Calculated properties

When PdBe7Sn8As16 (I-4, No. 82) is calculated with r2SCANh, the E_f is -0.22 eV atom⁻¹.